Calculated properties

1. D513 Cu2Al3(11-20) roughened by a half-monolayer strip of its own atoms between two straight steps, steps about 14.2 Å apart, 142 Å² surface cell: LAK + Boltzmann transport (remark: the same calculation in r2SCAN missed its lab check on pure metals) drift-momentum loss fraction 1 − p on electron scattering (specular = 0) 0.620, current-direction-averaged slope of film resistivity versus inverse thickness per surface, thick-film limit 17.63 μΩ cm nm, (ρ − ρ_bulk)·t per surface of a thick film (current along [0001], ∥ steps) 21.30 μΩ cm nm, thick-film resistivity increase times thickness per surface for current along [1-100], perpendicular to the steps 13.92 μΩ cm nm
2. (110) surface of CsCl-type ScAl after random deposition of 7.8 O atoms per nm² and annealing, mean of 2 samples, 128 Å² surface cell: r2SCAN + Boltzmann transport (remark: this method missed its lab check on pure metals; the bare face reconstructs in this cell) drift-momentum loss fraction 1 − p on electron scattering (specular = 0) 0.544, current-direction-averaged slope of film resistivity versus inverse thickness per surface, thick-film limit 20.50 μΩ cm nm, (ρ − ρ_bulk)·d per surface of a thick film, current parallel to [001] 20.17 μΩ cm nm, (ρ − ρ_bulk)·d per surface of a thick film, current parallel to [1-10] 20.82 μΩ cm nm
3. MnP-type NiSi(010) with one adsorbed C atom per cell, 114 Å² surface cell: PBEsol + Boltzmann transport (remark: the same calculation in r2SCAN missed its lab check on pure metals) drift-momentum loss fraction 1 − p on electron scattering (specular = 0) 0.789, current-direction-averaged slope of film resistivity versus inverse thickness per surface, thick-film limit 17.15 μΩ cm nm, (ρ − ρ_bulk)·d per surface of a thick film, current parallel to [100] 13.76 μΩ cm nm, (ρ − ρ_bulk)·d per surface of a thick film, current parallel to [001] 20.56 μΩ cm nm, non-specular (diffuse) scattering cross section per defect 45.0 Å², Δ(ρt) relative to the clean surface, per defect per nm² 9.79 μΩ cm nm
4. C/θ-CuAl₂(001) (Al termination, 1 adatom/cell), 144 Å² surface cell: LAK + Boltzmann transport (remark: the same calculation in r2SCAN missed its lab check on pure metals) drift-momentum loss fraction 1 − p on electron scattering (specular = 0) 0.495, Δρ·d per surface, thick-film limit 10.02 μΩ cm nm, non-specular (diffuse) scattering cross section per defect 45.5 Å², Δ(ρt) relative to the clean surface, per defect per nm² 9.20 μΩ cm nm
5. CsCl-type IrAl(110) capped with a thin melt-quenched SiO₂ layer, layer of 38 atoms per nm², mean of 2 samples, 101 Å² surface cell: r2SCAN + Boltzmann transport (remark: this method missed its lab check on pure metals; a learned potential made the layer; a wider cell would probably scatter more) drift-momentum loss fraction 1 − p on electron scattering (specular = 0) 0.438, current-direction-averaged slope of film resistivity versus inverse thickness per surface, thick-film limit 19.01 μΩ cm nm, (ρ − ρ_bulk)·d per surface of a thick film, current parallel to [001] 14.28 μΩ cm nm, (ρ − ρ_bulk)·d per surface of a thick film, current parallel to [1-10] 23.57 μΩ cm nm
6. L12 Al3Zr(111) with one adsorbed Cl atom per cell, 116 Å² surface cell: r2SCAN + Boltzmann transport (remark: this method missed its lab check on pure metals; a wider cell would probably scatter more) drift-momentum loss fraction 1 − p on electron scattering (specular = 0) 0.571, Δρ·d per surface, thick-film limit 10.03 μΩ cm nm, non-specular (diffuse) scattering cross section per defect 9.2 Å², Δ(ρt) relative to the clean surface, per defect per nm² 1.62 μΩ cm nm
7. Al-terminated CsCl-type RuAl(100) under a thin melt-quenched TiN layer, layer of 44 atoms per nm², mean of 2 samples, 142 Å² surface cell: LAK + Boltzmann transport (remark: the same calculation in r2SCAN missed its lab check on pure metals; a learned potential made the layer; so thin a layer can crystallize, which makes the result depend on the cell; a wider cell would probably scatter more) drift-momentum loss fraction 1 − p on electron scattering (specular = 0) 0.318, Δρ·d per surface, thick-film limit 2.61 μΩ cm nm
8. bcc W(110) slab with one N adsorbate atom per surface supercell, 114 Å² surface cell: PBEsol + SOC + Boltzmann transport (remark: the same calculation in r2SCAN missed its lab check) drift-momentum loss fraction 1 − p on electron scattering (specular = 0) 0.376, current-direction-averaged slope of film resistivity versus inverse thickness per surface, thick-film limit 5.92 μΩ cm nm, (ρ − ρ_bulk)·d per surface of a thick film, current parallel to [001] 6.76 μΩ cm nm, (ρ − ρ_bulk)·d per surface of a thick film, current parallel to [1-10] 5.09 μΩ cm nm, non-specular (diffuse) scattering cross section per defect 35.1 Å², Δ(ρt) relative to the clean surface, per defect per nm² 5.53 μΩ cm nm
9. Si-terminated C54 TiSi2(010) with one adsorbed C atom per cell, cut with its top layer 0.72 Å above the next (Ti) layer, 163 Å² surface cell, with a the shortest axis and c the longest: PBEsol + Boltzmann transport (remark: the same calculation in r2SCAN missed its lab check on pure metals; the bare face reconstructs in this cell) drift-momentum loss fraction 1 − p on electron scattering (specular = 0) 0.711, current-direction-averaged slope of film resistivity versus inverse thickness per surface, thick-film limit 13.78 μΩ cm nm, (ρ − ρ_bulk)·d per surface of a thick film, current parallel to [100] 13.08 μΩ cm nm, (ρ − ρ_bulk)·d per surface of a thick film, current parallel to [001] 14.50 μΩ cm nm, non-specular (diffuse) scattering cross section per defect 47.1 Å², Δ(ρt) relative to the clean surface, per defect per nm² 9.13 μΩ cm nm
10. MnP-type PtSi(010) carrying a lone C adsorbate in every surface cell, 134 Å² surface cell: PBEsol + Boltzmann transport (remark: the same calculation in r2SCAN missed its lab check on pure metals) drift-momentum loss fraction 1 − p on electron scattering (specular = 0) 0.734, current-direction-averaged slope of film resistivity versus inverse thickness per surface, thick-film limit 21.97 μΩ cm nm, (ρ − ρ_bulk)·d per surface of a thick film, current parallel to [100] 24.13 μΩ cm nm, (ρ − ρ_bulk)·d per surface of a thick film, current parallel to [001] 19.91 μΩ cm nm, non-specular (diffuse) scattering cross section per defect 59.0 Å², Δ(ρt) relative to the clean surface, per defect per nm² 17.65 μΩ cm nm
11. CsCl-type OsSi(110) with a flat, clean surface, primitive surface cell: r2SCAN + Boltzmann transport (remark: this method missed its lab check on pure metals) drift-momentum loss fraction 1 − p on electron scattering (specular = 0) 0.554, current-direction-averaged slope of film resistivity versus inverse thickness per surface, thick-film limit 17.20 μΩ cm nm, (ρ − ρ_bulk)·d per surface of a thick film, current parallel to [001] 6.17 μΩ cm nm, (ρ − ρ_bulk)·d per surface of a thick film, current parallel to [1-10] 28.23 μΩ cm nm, pre-relaxation diffuseness 1 - p of electron scattering (0 if perfectly specular) 0.586, excess resistivity × film thickness per surface, thick-film limit, assuming completely diffuse surface scattering 31.04 μΩ cm nm
12. clean Al-terminated AuAl(001) surface (P21/m), cut with its top layer 1.02 Å above the next (Au) layer, primitive surface cell, cell with β = 92°: r2SCAN + Boltzmann transport (remark: this method missed its lab check on pure metals) drift-momentum loss fraction 1 − p on electron scattering (specular = 0) 0.757, current-direction-averaged slope of film resistivity versus inverse thickness per surface, thick-film limit 21.49 μΩ cm nm, (ρ − ρ_bulk)·d per surface of a thick film, current parallel to [010] 14.74 μΩ cm nm, (ρ − ρ_bulk)·d per surface of a thick film, current parallel to [100] 28.28 μΩ cm nm, pre-relaxation diffuseness 1 - p of electron scattering (0 if perfectly specular) 0.749, excess resistivity × film thickness per surface, thick-film limit, assuming completely diffuse surface scattering 28.38 μΩ cm nm
13. CsCl-type IrAl(110) capped with a thin melt-quenched SiC layer, layer of 43 atoms per nm², mean of 2 samples, 101 Å² surface cell: LAK + Boltzmann transport (remark: the same calculation in r2SCAN missed its lab check on pure metals; a learned potential made the layer; a wider cell would probably scatter more) drift-momentum loss fraction 1 − p on electron scattering (specular = 0) 0.368, current-direction-averaged slope of film resistivity versus inverse thickness per surface, thick-film limit 17.96 μΩ cm nm, (ρ − ρ_bulk)·d per surface of a thick film, current parallel to [001] 8.58 μΩ cm nm, (ρ − ρ_bulk)·d per surface of a thick film, current parallel to [1-10] 27.64 μΩ cm nm
14. fcc Cu(110) with 8.3 × 10¹⁴ F atoms/cm², randomly deposited and annealed, mean of 2 samples, 108 Å² surface cell: r2SCAN + Boltzmann transport (remark: this method missed its lab check) drift-momentum loss fraction 1 − p on electron scattering (specular = 0) 0.365, current-direction-averaged slope of film resistivity versus inverse thickness per surface, thick-film limit 4.80 μΩ cm nm, (ρ − ρ_bulk)·d per surface of a thick film, current parallel to [1-10] 4.96 μΩ cm nm, (ρ − ρ_bulk)·d per surface of a thick film, current parallel to [001] 4.65 μΩ cm nm
15. P-3m1 Pt2Al3(01-12) with one adsorbed Cl atom per cell, 151 Å² surface cell: PBEsol + SOC + Boltzmann transport (remark: the same calculation in r2SCAN missed its lab check on pure metals) drift-momentum loss fraction 1 − p on electron scattering (specular = 0) 0.583, current-direction-averaged slope of film resistivity versus inverse thickness per surface, thick-film limit 17.40 μΩ cm nm, (ρ − ρ_bulk)·d per surface of a thick film, current parallel to [2-1-10] 4.78 μΩ cm nm, (ρ − ρ_bulk)·d per surface of a thick film, current parallel to [01-1-1] 30.33 μΩ cm nm, non-specular (diffuse) scattering cross section per defect 5.9 Å², Δ(ρt) relative to the clean surface, per defect per nm² 1.78 μΩ cm nm
16. Mo/Si-terminated A15 Mo3Si(100) with 15.7 O atoms per nm², deposited at random and annealed, mean of 2 samples, 95 Å² surface cell: LAK + Boltzmann transport (remark: the same calculation in r2SCAN missed its lab check on pure metals) drift-momentum loss fraction 1 − p on electron scattering (specular = 0) 0.759, current-direction-averaged slope of film resistivity versus inverse thickness per surface, thick-film limit 15.29 μΩ cm nm, product of film thickness and extra resistivity from each surface of a thick film, along the less resistive of two surface axes at right angles 15.05 μΩ cm nm, per-surface coefficient of the 1/d term in the resistivity of a thick film of thickness d, along the more resistive of two perpendicular in-plane axes 15.52 μΩ cm nm